Computed values

A15 Mo3Sn in Pm-3n; vdW-DF3-opt1; density of states within about 0.4 eV of the Fermi level: 0.592 states/eV per atom
AuAg2 in Fddd, #70, Cu atom occupying an Ag lattice site (next to 8 Ag and 4 Au), 1 of 16 replaced; r²SCAN+SOC; density of states within about 0.4 eV of the Fermi level: 0.280 states/eV per atom
Ba2MgZn3Si4 in P-4m2, #115, K atom occupying a Ba lattice site, 1 of 8 replaced; HSE (remark: doubtful); density of states within about 0.4 eV of the Fermi level: 0.205 states/eV per atom
In3PAs2 in P-3m1; HISS; density of states within about 0.4 eV of the Fermi level: 0.372 states/eV per atom
Au2Cu13 in P-1, #2, Cd atom occupying an Au lattice site, 1 of 4 replaced; DFT-LDA; density of states within about 0.4 eV of the Fermi level: 0.288 states/eV per atom
(010)-oriented TiCu2 surface in Cmcm, #63, 9.0 Å thick film; DFT-LDA; density of states within about 0.4 eV of the Fermi level: 0.704 states/eV per atom
TaVMoRu in P4mm, Re substituting for Mo, 1 in 8; r²SCAN; density of states within about 0.4 eV of the Fermi level: 0.550 states/eV per atom
Ta2Co in I4/mcm, Ga substituting for Ta, 1 in 16; GGA-PBEsol; density of states within about 0.4 eV of the Fermi level: 0.920 states/eV per atom
Ti5RuAlC3 in R3m, #160, Si atom occupying a C lattice site (site 3 of 3), 1 of 12 replaced; HSE; density of states within about 0.4 eV of the Fermi level: 0.357 states/eV per atom
Ti4Ru5Al in P4/mmm, #123; DFT-LDA; density of states within about 0.4 eV of the Fermi level: 0.312 states/eV per atom
Ru3GeSi2 in P4/mmm, #123, neutral Ru on the Si site, 24 atoms per supercell; OFR2; density of states within about 0.4 eV of the Fermi level: 0.339 states/eV per atom
CaCu2Ge in P6_3/mmc, #194; DFT-LDA; density of states within about 0.4 eV of the Fermi level: 0.364 states/eV per atom
Ti3TaC in C2/m, #12, B atom occupying a C lattice site, 1 of 6 replaced; GGA-PBEsol; density of states within about 0.4 eV of the Fermi level: 1.006 states/eV per atom
Ta2WCN2 in P3m1, neutral Ta-on-W antisite, 24-atom cell; MN12-L; density of states within about 0.4 eV of the Fermi level: 0.194 states/eV per atom
Ti5CuAl4 in P4/mmm, #123; GAM; density of states within about 0.4 eV of the Fermi level: 0.944 states/eV per atom
ScCu6Si2 in P4/mmm, #123, neutral Si-site vacancy, 36 atoms per supercell; GGA-PBEsol; density of states within about 0.4 eV of the Fermi level: 0.373 states/eV per atom
NbWSi3C5 in P3m1, #156; rMS-RPBEl; density of states within about 0.4 eV of the Fermi level: 0.293 states/eV per atom
Mg3Au2In in Pmc2_1, #26, neutral Au-site vacancy (next to 1 In and 8 Mg), 24 atoms per supercell; HSE (remark: doubtful); density of states within about 0.4 eV of the Fermi level: 0.268 states/eV per atom
WTi7Si5Ge3 in Pm, neutral Ge vacancy (next to 2 Ge, 2 Si, 7 Ti and 1 W), 32-atom cell; OFR2; density of states within about 0.4 eV of the Fermi level: 0.691 states/eV per atom
Zr12AlIn5N6 in P-62m, #189; GGA-PBEsol; density of states within about 0.4 eV of the Fermi level: 0.393 states/eV per atom; energy of mixing from Zr2InN and Zr2AlN in the P63/mmc structure: 2.756 meV/atom
IrPt2S6 in C2/m, #12, neutral Pt-site vacancy, 27 atoms per supercell; v2-sregTM; density of states within about 0.4 eV of the Fermi level: 0.408 states/eV per atom
barium disilicide in P6/mmm, #191; HSE; density of states within about 0.4 eV of the Fermi level: 0.459 states/eV per atom
WPd4 in I4/m, #87; BEEF-vdW; density of states within about 0.4 eV of the Fermi level: 0.730 states/eV per atom
3R-tantalum diselenide, In atom occupying a Ta lattice site, 14.3% In doping; rVV10; density of states within about 0.4 eV of the Fermi level: 0.552 states/eV per atom
TiTaMo4 in Cmmm, #65, neutral Mo-site vacancy (site 2 of 2), 36 atoms per supercell; HSE; density of states within about 0.4 eV of the Fermi level: 0.577 states/eV per atom
Sc5Ti3N8 in R-3m, #166, neutral N-site vacancy (next to 4 Sc and 2 Ti), 32 atoms per supercell; GGA-PBEsol; density of states within about 0.4 eV of the Fermi level: 0.284 states/eV per atom
CoRu3Ni3 in Imm2, #44; HSE (remark: doubtful: the cell isn't fully relaxed); density of states within about 0.4 eV of the Fermi level: 0.482 states/eV per atom; spin polarisation near the Fermi level: -27.31 %; largest spin moment on one atom: 2.142 μB
LaRh6Se8 in R-3, neutral C interstitial, 30-atom cell; r²SCAN-L; density of states within about 0.4 eV of the Fermi level: 0.428 states/eV per atom
Nb4Al3 in Cmmm, #65, Zn atom occupying an Al lattice site, 1 of 12 replaced; SCAN+rVV10; density of states within about 0.4 eV of the Fermi level: 0.732 states/eV per atom
Nb2Pt9Al in P4/mmm, neutral Pt vacancy (site 1 of 4), 24-atom cell; HSE; density of states within about 0.4 eV of the Fermi level: 0.453 states/eV per atom
Mg4IrNiIn2 in P-6m2, Mn substituting for Mg (next to 3 In, 3 Ir, 4 Mg and 1 Ni), 1 in 16; GGA-PBEsol; density of states within about 0.4 eV of the Fermi level: 0.484 states/eV per atom; spin polarisation near the Fermi level: -3.41 %; net spin moment of the cell: 3.452 μB; largest spin moment on one atom: 3.493 μB
Zr7C2N5 in P-1, neutral Zr vacancy (next to 3 C and 3 N), 28-atom cell; GGA-PBEsol; density of states within about 0.4 eV of the Fermi level: 0.228 states/eV per atom